Computed values

## Nb<sub>4</sub>W<sub>2</sub>Mo<sub>3</sub> (P-3m1)
DFT (r2SCAN) results
remark: 62% if the elements aren't told apart
area fraction of the dominant facet family in the Wulff shape: 33 %